Computed values

Compound, Symmetry, Case, expt., Functional, Remark, Result
−0.6%-strained InP with Cd doping of 1×10¹⁵ cm⁻³, -, -, -, VASP (r2SCAN), -, binding energy 43.7 meV; rms radius 2.36 nm
NaSbClF5, P1, -, -, HSE, -, calculated band gap 5.51 eV
ZnPdSm, "P-62m, no. 189", interstitial H atom (H_i), -, r²SCAN, 4f moments left out, binding energy of one added H atom 0.19 eV; volume that one added H atom takes up 4.6 Å³; change of the cell's net moment with one H atom added 0.00 μB
OsScGe, "P-62m, no. 189", -, -, r²SCAN, -, energy of formation -0.69 eV/atom
Ni2LaSi2, "I4/mmm, no. 139", "(103) face, spin-paired calculation", -, r2SCAN+rVV10, -, work function 3.90 eV
CsBr2F, "P-6m2, no. 187", -, -, r²SCAN, -, electronic permittivity by r2SCAN 2.90
scheelite-type ZrGeO4, -, -, -, r²SCAN, -, density 6.02 g/cm³; energy above competing phases -15 meV/atom; cohesive energy 6.29 eV/atom
CaTiB2O6, "P-31c, no. 163", -, -, r²SCAN, -, density 3.25 g/cm³; energy above competing phases 15 meV/atom; cohesive energy 6.66 eV/atom
Ir2USi2, "I4/mmm, no. 139", -, -, r²SCAN, -, net moment 0.00 μB/atom
NpAsSe, "P21/m, no. 11", -, -, r²SCAN, -, net moment 0.00 μB/atom
CsAlMo2O8, P-3m1, -, -, r²SCAN, -, energy of formation -2.45 eV/atom
ThLa2PO4, "P2/m, no. 10", -, -, r²SCAN, -, density 6.79 g/cm³; cohesive energy 6.93 eV/atom
Hg2HfB, "P-3m1, no. 164", (0001) face, -, r²SCAN, -, surface energy 0.48 J/m2
CsCaHfF7, Imma, -, -, HSE, -, calculated band gap 7.68 eV
Zr2AlN, P63/mmc, (10-12) surface, -, r2SCAN+rVV10, -, surface energy 2.17 J/m2
"crystal of Cu2O with calcium doping of 10^16 per cm³, thermally annealed at 875 °C following 875 °C growth at anion share 0.95 under hydrogen at 10^0 bar", -, -, -, VASP (PBEsol), "hydrogen from H2 or its compound with the anion, whichever gives it the lower chemical potential", log10 of the holes per cm³ 20.61
Cu3Mg4As4, "P-42m, no. 111", -, -, r²SCAN, -, energy above competing phases 26 meV/atom
monoclinic NdPO4, -, -, -, r²SCAN, 4f moments left out, net moment 0.00 μB/atom
Pb2Al2O5, C2, -, Pb2Al2O5 (cubic): density = 6650 kg/m³, HSE, -, calculated least direct gap 3.36 eV; density 6.05 g/cm³; energy above competing phases 122 meV/atom
"H/OH-modified (111) diamond (θ_H = 2/3, θ_OH = 1/3)", -, -, -, GGA-PBEsol, -, grafting energy 0.306 eV per site
"Si: the Si(001) surface with 1 B, 1 Cl and 4 H added, structure 21b920", -, -, -, our DFT code (PBEsol), -, energy from the start -0.17 eV
Al2NiNd, "Cmcm, no. 63", (010) face, -, RPBE, -, adsorption energy of whole N2 in RPBE -0.62 eV
LiLa2FeO6, R-3, -, -, r2SCAN+U, -, net moment 0.00 μB/atom
Zr4In3N3, "R-3m, no. 166", -, -, r²SCAN, -, volume 16.6 Å³/atom
NbRhSn, F-43m, (311) surface, -, r2SCAN+rVV10, may be polar, surface energy 2.36 J/m2
BeSrS2, "I-42d, no. 122", -, -, G0W0@r2SCAN, -, least direct gap by G0W0 from r2SCAN 4.38 eV; excess of the least direct gap over the band gap by G0W0 from r2SCAN 0.00 eV
Cl–Si–CH2–Si–F surface dimer (ε = +1.2%), -, -, -, r2SCAN ΔSCF with a full core hole, -, Si 2p shift of the right atom 1.00 eV
BeIrBa, "P4/nmm, no. 129", (001) face, -, r2SCAN+rVV10, -, surface energy 0.26 J/m2
PtY3TeI2, "R3m, no. 160", -, -, r2SCAN+rVV10, -, density 6.47 g/cm³; energy above competing phases 47 meV/atom; cohesive energy 4.95 eV/atom; states at Fermi level 0.57 per eV per atom
Cs6LaScAs4O16, "P-3m1, no. 164", -, -, r²SCAN, -, energy of formation -2.17 eV/atom
Ag(0.08% Sb) with Σ5(310) grain boundaries and 40 nm grain size, -, -, -, our DFT code (PBE) with saddles, -, activation energy of silver at the annealed coverage 0.428 eV; solute left in the grains 0.015 at%; segregation energy -0.432 eV
"ZnO with 10^15.4 lithium dopant atoms per cubic centimetre, synthesized at 1000 °C with the anion share set to 0.94", -, -, -, our DFT code (r2SCAN), -, Fermi level at 300 K 0.275 eV; log10 of the solubility per cm³ 20.88; supersaturation -1.94 eV